Simulation summary

A H interstitial in Bi₃SbTe₆ (space group R3̄m, rhombohedral) (ordered alloy, chemical potentials referenced to the elemental phases) was studied in HSE06 (remark: a lower state may be missing; not checked against measurements), where its formation energy ΔE_f with the Fermi level at the center of the bandgap equals 0.81 eV, its most stable charge state with the Fermi level at midgap equals 1 e, its defect formation energy of the +1 charge state for E_F at the valence band edge equals 0.45 eV and its defect formation energy of the -1 charge state for E_F at the valence band edge equals 1.41 eV.
Within rev-vdW-DF2 with HSE06 band edges, Ta on La's site in cubic La2O3 (space group Ia-3) (on the 24d site with 6 O neighbours at a mean 2.45 Å, with the pure elements as reservoirs) (remark: a lower state may be missing; not checked against measurements) is found to have a formation energy ΔE_f with the Fermi level at the center of the bandgap of 0.77 eV and a most stable charge state with the Fermi level at midgap of 2 e.